Simulation summary

| crystal | space group | case | functional | remark | result |
|---|---|---|---|---|---|
| amorphous In-Ga-Zn oxide (In:Ga:Zn = 1:3:6) | - | Ga atom (with a share of the trapped electrons; neighbours O at 1.85, 1.95, 1.95 and 2.12 Å; nearest metal In at 2.74 Å; 1.94 Å from the defect) at an O vacancy with one H 2.4 Å away (charge -1; as H on metal; the missing O was bonded to 2 In, 1 Ga and 1 Zn; the metals nearest to the vacant site are In at 1.7 Å, Ga at 1.9 Å, Zn at 2.3 Å, In at 2.6 Å and Zn at 3.4 Å) | r2SCAN ΔSCF | not checked against measurements; a learned potential made the glass; it may ionize in a larger cell; metals trap two of the electrons, and in HSE06 such forms are almost never as stable as charge +1; without the cell's charged background, about 0.2 eV higher per unit of positive charge | XPS chemical shift ΔEb of the Ga 2p level relative to its mean in the defect-free film -0.82 eV |
| amorphous HfO2/amorphous InGaZn4O7 heterostructure | - | Ga atom (bonded to 3 O at 1.82 to 1.96 Å and 1 Zn at 2.40 Å; 2.0 Å from the defect's centre; 2.6 Å into the amorphous InGaZn4O7 from the interface) at an O vacancy (charge 0; 2.0 Å into the amorphous InGaZn4O7 from the interface) in a stack | HSE06 ΔSCF | atoms' shifts narrowly missed their lab check; one small model of the interface; includes a wider rearrangement of the stack; atoms move off their sites | Ga 2p chemical shift from the average binding energy in the bulk-like region of the amorphous InGaZn4O7 in the absence of the defect -0.80 eV |
| In-Ga-Zn oxide (amorphous, 2:3:1 metal atomic ratio) | - | Ga atom (neighbours O at 1.75, 1.78 and 1.83 Å; nearest metal Ga at 3.16 Å; 2.06 Å from the defect) at an O vacancy (charge +2; the missing O was bonded to 2 In and 1 Ga; nearest metals In at 1.7 Å, Ga at 2.1 Å, In at 2.5 Å, Ga at 2.8 Å and Zn at 3.0 Å) | HSE06 ΔSCF on r2SCAN geometries | not checked against measurements; a learned potential made the glass; includes a lasting rearrangement of the glass; without the cell's charged background, about 0.2 eV higher per unit of positive charge | XPS chemical shift ΔEb of the Ga 2p level relative to its mean in the defect-free film 1.19 eV |
| a-InGaO (In:Ga = 3:1) | - | metal atom (of those within 4 Å) whose 1s level changes most at an O vacancy (charge +2) | LAK ΔSCF on r2SCAN geometries | not checked against measurements; a learned potential made the glass; without the cell's charged background, about 0.2 eV higher per unit of positive charge; some sites aren't minima in HSE06; some sites include a lasting rearrangement of the glass | Ga 2p core-level shift (CLS) averaged over 8 Ga sites and referenced to the mean Ga binding energy in the defect-free film 0.16 eV; Ga 2p XPS binding-energy shift from the element's average in the defect-free film (lowest of 8 sites occupied by Ga) -0.64 eV; ΔBE(Ga 2p) relative to the Ga mean in the defect-free film (max of 8 Ga sites) 0.58 eV; average Ga 2p binding energy shift of the 5 Ga atoms coordinated by 4 O, with respect to the Ga average in the defect-free film 0.17 eV; average Ga 2p binding energy shift of the 3 Ga atoms coordinated by 5 O, with respect to the Ga average in the defect-free film 0.14 eV; In 3d core-level shift (CLS) averaged over 27 In sites and referenced to the mean In binding energy in the defect-free film 0.39 eV |
| amorphous Ga2O3 (a-Ga2O3) | - | Ga atom (neighbours O at 1.83, 1.83 and 1.85 Å; H at 1.60 Å; nearest metal Ga at 2.69 Å; 1.6 Å from the defect) at interstitial H (charge -1; as H on metal; nearest metals Ga at 1.6 Å, Ga at 2.0 Å, Ga at 3.1 Å, Ga at 3.6 Å and Ga at 3.6 Å) | LAK ΔSCF on r2SCAN geometries | not checked against measurements; a learned potential made the glass; usually not the lowest form at this charge; without the cell's charged background, about 0.2 eV higher per unit of positive charge | XPS chemical shift ΔEb of the Ga 2p level relative to its mean in the defect-free film -0.53 eV |
| In-Ga-Zn oxide (amorphous, 1:1:2 metal atomic ratio) | - | Ga atom (neighbours O at 1.82, 1.83, 1.84 and 1.98 Å; nearest metal Ga at 2.78 Å; 1.79 Å from the defect) at an O vacancy (charge +2; the missing O was bonded to 1 In and 2 Ga; nearest metals Ga at 1.8 Å, In at 2.4 Å, Ga at 2.7 Å, Ga at 3.2 Å and In at 3.6 Å) | LAK ΔSCF on r2SCAN geometries | not checked against measurements; a learned potential made the glass; without the cell's charged background, about 0.2 eV higher per unit of positive charge | XPS chemical shift ΔEb of the Ga 2p level relative to its mean in the defect-free film 0.62 eV |
| In-Ga-Zn oxide (amorphous, 3:1:1 metal atomic ratio) | - | nearest metal to an H on metal at an O vacancy holding one H (charge -1; with two electrons trapped on metals) | HSE06 ΔSCF on r2SCAN geometries | not checked against measurements; a learned potential made the glass; without the cell's charged background, about 0.2 eV higher per unit of positive charge; most sites may ionize in a larger cell; some sites include a lasting rearrangement of the glass; most sites are probably less stable than at charge +1 | Ga 2p core-level shift (CLS) averaged over 5 Ga sites and referenced to the mean Ga binding energy in the defect-free film -0.26 eV; Ga 2p XPS binding-energy shift from the element's average in the defect-free film (lowest of 5 sites occupied by Ga) -0.68 eV; ΔBE(Ga 2p) relative to the Ga mean in the defect-free film (max of 5 Ga sites) 0.08 eV; In 3d core-level shift (CLS) averaged over 11 In sites and referenced to the mean In binding energy in the defect-free film -0.05 eV; In 3d XPS binding-energy shift from the element's average in the defect-free film (lowest of 11 sites occupied by In) -0.32 eV; ΔBE(In 3d) relative to the In mean in the defect-free film (max of 11 In sites) 0.30 eV |
| GaN capped with Si3N4 on its polar surfaces | - | Ga atom (bonded to 4 N at 1.84 to 1.96 Å; 1.8 Å from the defect's centre; 1.5 Å into the GaN from the interface at the N face (000-1) of GaN) at an N dangling bond (backed by three Ga) (charge -1; 0.9 Å into the GaN from the interface at the N face (000-1) of GaN) in a stack | PBEsol ΔSCF on HSE06 geometries | atoms' shifts narrowly missed their lab check; one small model of the interface | Ga 2p core-level shift (CLS) referenced to the same atom in the defect-free cell -0.90 eV; initial-state contribution to the Ga 2p core-level shift relative to the same atom without the defect -0.86 eV; screening part of the defect-induced Ga 2p core-level shift (same atom, with vs. without the defect) -0.04 eV |
| a-GaZnO (Ga:Zn = 2:1) | - | Ga atom (neighbours O at 1.88, 1.89 and 1.98 Å; H at 1.55 Å; nearest metal Ga at 3.02 Å; 1.55 Å from the defect) at interstitial H (charge -1; as H on metal; nearest metals Ga at 1.6 Å, Ga at 3.3 Å, Ga at 3.4 Å, Ga at 3.5 Å and Ga at 3.5 Å) | LAK ΔSCF on r2SCAN geometries | not checked against measurements; a learned potential made the glass; usually not the lowest form at this charge; without the cell's charged background, about 0.2 eV higher per unit of positive charge | XPS chemical shift ΔEb of the Ga 2p level relative to its mean in the defect-free film 0.13 eV |
| a-GaZnO (Ga:Zn = 5:1) | - | Ga atom (with a share of the trapped electrons; neighbours O at 1.92, 1.93 and 1.99 Å; nearest metal Ga at 2.53 Å; 1.47 Å from the defect) at an O vacancy (charge 0; the missing O was bonded to 3 Ga; nearest metals Ga at 1.5 Å, Ga at 1.6 Å, Ga at 2.3 Å, Ga at 3.4 Å and Ga at 3.4 Å) | HSE06 ΔSCF on r2SCAN geometries | not checked against measurements; a learned potential made the glass | XPS chemical shift ΔEb of the Ga 2p level relative to its mean in the defect-free film -0.53 eV |
| GaN capped with SiO2 on its polar surfaces | - | Ga atom (bonded to 2 N at 1.89 to 1.95 Å and 2 O at 1.98 to 2.00 Å; bonded to the added O; 0.8 Å into the GaN from the interface at the Ga face (0001) of GaN) at an N vacancy with added O (charge +1; 1.3 Å into the GaN from the interface at the Ga face (0001) of GaN) in a stack | r2SCAN ΔSCF on HSE06 geometries | atoms' shifts narrowly missed their lab check; one small model of the interface | ΔBE(Ga 2p) vs. the interior average of defect-free GaN 1.55 eV |
| In-Ga-Zn oxide (amorphous, 1:4:1 metal atomic ratio) | - | metal atom (of those within 4 Å) whose 1s level changes most at interstitial H (charge +1) | LAK ΔSCF on r2SCAN geometries | not checked against measurements; a learned potential made the glass; without the cell's charged background, about 0.2 eV higher per unit of positive charge; some sites include a lasting rearrangement of the glass | Ga 2p core-level shift (CLS) averaged over 24 Ga sites and referenced to the mean Ga binding energy in the defect-free film 0.28 eV; Ga 2p XPS binding-energy shift from the element's average in the defect-free film (lowest of 24 sites occupied by Ga) -0.26 eV; ΔBE(Ga 2p) relative to the Ga mean in the defect-free film (max of 24 Ga sites) 0.67 eV; average Ga 2p binding energy shift of the 15 Ga atoms coordinated by 4 O, with respect to the Ga average in the defect-free film 0.32 eV; average Ga 2p binding energy shift of the 9 Ga atoms coordinated by 5 O, with respect to the Ga average in the defect-free film 0.21 eV; Zn 2p core-level shift (CLS) averaged over 5 Zn sites and referenced to the mean Zn binding energy in the defect-free film 0.39 eV |
| zinc-blende gallium phosphide | F-43m, no. 216 | P vacancy defect neighboring a H interstitial (Vac(P)–H(i)), charge 0, atom: Ga with 1 H at 1.90 Å and 3 P at 2.32 to 2.41 Å, 1.9 Å from the defect | PBEsol ΔSCF on r2SCAN geometries | such values missed their lab check, which had only other elements; one k-point can split like atoms by about 0.3 eV | Ga 2p BE shift vs. pristine crystal 0.29 eV |
| In-Ga-Zn oxide (amorphous, 3:2:1 metal atomic ratio) | - | nearest metal to an H on metal at an O vacancy holding one H (charge +1) | HSE06 ΔSCF on r2SCAN geometries | not checked against measurements; a learned potential made the glass; without the cell's charged background, about 0.2 eV higher per unit of positive charge; some sites include a lasting rearrangement of the glass | Ga 2p core-level shift (CLS) averaged over 13 Ga sites and referenced to the mean Ga binding energy in the defect-free film 0.11 eV; Ga 2p XPS binding-energy shift from the element's average in the defect-free film (lowest of 13 sites occupied by Ga) -0.47 eV; ΔBE(Ga 2p) relative to the Ga mean in the defect-free film (max of 13 Ga sites) 0.49 eV; ΔBE(Ga 2p) vs. the defect-free film's Ga mean, avg. of the 7 sites bonded to 3 O + 1 H 0.17 eV; ΔBE(Ga 2p) vs. the defect-free film's Ga mean, avg. of the 6 sites bonded to 4 O + 1 H 0.05 eV; In 3d core-level shift (CLS) averaged over 10 In sites and referenced to the mean In binding energy in the defect-free film 0.08 eV |
| a-GaZnO (Ga:Zn = 1:1) | - | Ga atom (with a share of the trapped electrons; neighbours O at 1.91, 1.92 and 2.05 Å; nearest metal Zn at 2.42 Å; 4.29 Å from the defect) at interstitial H (charge -1; as a hydroxyl; nearest metals Zn at 2.4 Å, Zn at 2.5 Å, Ga at 2.6 Å, Ga at 2.7 Å and Zn at 2.7 Å) | r2SCAN ΔSCF | not checked against measurements; a learned potential made the glass; metals trap two of the electrons; includes a lasting rearrangement of the glass; without the cell's charged background, about 0.2 eV higher per unit of positive charge | XPS chemical shift ΔEb of the Ga 2p level relative to its mean in the defect-free film -0.57 eV |
| amorphous In-Ga-Zn oxide (In:Ga:Zn = 1:2:1) | - | Ga atom (with a share of the trapped electrons; neighbours O at 1.88, 1.90 and 1.93 Å; nearest metal In at 2.70 Å; 1.42 Å from the defect) at an O vacancy (charge 0; the missing O was bonded to 1 In and 3 Ga; nearest metals Ga at 1.4 Å, In at 2.0 Å, Ga at 2.3 Å, Ga at 2.6 Å and Ga at 3.5 Å) | r2SCAN ΔSCF | not checked against measurements; a learned potential made the glass | XPS chemical shift ΔEb of the Ga 2p level relative to its mean in the defect-free film -0.23 eV |
| CuAu-I ordered In0.5Ga0.5As | P-4m2, no. 115 | substitutional Os on the Ga site (Os(Ga)), In and Ga in alternate (001) planes (the real alloy is mostly random), charge +1, atom: Ga with 4 As at 2.47 to 2.54 Å, 4.1 Å from the defect | HSE06 ΔSCF on r2SCAN geometries | such values missed their lab check, which had only other elements; one k-point can split like atoms by about 0.3 eV | Ga 2p BE shift vs. pristine crystal 0.15 eV |
| zinc-blende GaAs | F-43m | As on Ga's site next to As on Ga's site, charge +2, atom: Ga with 4 As at 2.42 to 2.50 Å, 4.1 Å from the defect | PBEsol ΔSCF on r2SCAN geometries | such values missed their lab check, which had only other elements; one k-point can split like atoms by about 0.3 eV | Ga 2p BE shift vs. pristine crystal 0.57 eV |
| amorphous SiO2 on amorphous InGaZnO4 | - | Ga atom (bonded to 5 O at 1.80 to 2.19 Å; 4.1 Å from the defect's centre; 0.9 Å into the amorphous InGaZnO4 from the interface) at C on O's site with added H (charge +7; 4.5 Å into the amorphous InGaZnO4 from the interface) in a stack | r2SCAN ΔSCF on HSE06 geometries | atoms' shifts narrowly missed their lab check; one small model of the interface; includes a wider rearrangement of the stack; an unsure alignment; atoms move off their sites | Ga 2p core-level shift (CLS) referenced to the same atom in the defect-free cell 1.46 eV |
| amorphous In-Ga oxide (In:Ga = 1:1) | - | Ga atom (with a share of the trapped electrons; neighbours O at 1.83, 1.85 and 1.85 Å; nearest metal In at 2.79 Å; 1.63 Å from the defect) at an O vacancy with one H 4.3 Å away (charge -1; as H on metal; the missing O was bonded to 1 In and 2 Ga; the metals nearest to the vacant site are Ga at 1.6 Å, Ga at 1.7 Å, In at 1.8 Å, Ga at 2.7 Å and Ga at 4.2 Å) | LAK ΔSCF on r2SCAN geometries | not checked against measurements; a learned potential made the glass; metals trap two of the electrons, and in HSE06 such forms are almost never as stable as charge +1; without the cell's charged background, about 0.2 eV higher per unit of positive charge | XPS chemical shift ΔEb of the Ga 2p level relative to its mean in the defect-free film -0.63 eV |
| alpha-Al2O3 | R-3c | Ga on Al's site next to Hf on Al's site, charge +1, atom: Ga with 6 O at 1.88 to 2.11 Å, part of the defect | HSE06 ΔSCF on r2SCAN geometries | such values missed their lab check, which had only other elements | Ga 2p XPS chemical shift vs. Ga on the Al site (q = 0) 0.59 eV |
| monoclinic zirconium dioxide | - | substitutional Ga on the Zr site neighboring substitutional Si on the Zr site (Ga(Zr)–Si(Zr)), charge -1, atom: Ga with 6 O at 1.92 to 2.09 Å, part of the defect | r2SCAN ΔSCF | such values missed their lab check, which had only other elements | Ga 2p XPS chemical shift vs. Ga on the Zr site (q = -1) -0.08 eV; Ga 2p BE shift due to initial-state effects, relative to the Ga-on-Zr defect at q = -1 -0.12 eV; Ga 2p XPS shift due to final-state effects (referenced to gallium substituting for zirconium in the -1 charge state) 0.04 eV |
| a-GaZnO (Ga:Zn = 1:2) | - | Ga atom (with a share of the trapped electrons; neighbours O at 1.93, 1.96 and 2.01 Å; nearest metal Zn at 2.57 Å; 1.7 Å from the defect) at an O vacancy holding one H (charge -1; as H on metal; the missing O was bonded to 1 Ga and 3 Zn; nearest metals Zn at 1.3 Å, Ga at 1.7 Å, Zn at 2.0 Å, Zn at 2.1 Å and Zn at 3.2 Å) | LAK ΔSCF on r2SCAN geometries | not checked against measurements; a learned potential made the glass; it may ionize in a larger cell; metals trap two of the electrons, and in HSE06 such forms are almost never as stable as charge +1; without the cell's charged background, about 0.2 eV higher per unit of positive charge | XPS chemical shift ΔEb of the Ga 2p level relative to its mean in the defect-free film -0.65 eV |
| amorphous HfO2/amorphous InGaZnO4 heterostructure | - | Ga atom (bonded to 4 O at 1.93 to 2.12 Å; 1.5 Å from the defect's centre; 1.8 Å into the amorphous InGaZnO4 from the interface) at an O vacancy (charge 0; 0.9 Å into the amorphous InGaZnO4 from the interface) in a stack | HSE06 ΔSCF | atoms' shifts narrowly missed their lab check; one small model of the interface | Ga 2p chemical shift from the average binding energy in the bulk-like region of the amorphous InGaZnO4 in the absence of the defect -0.70 eV |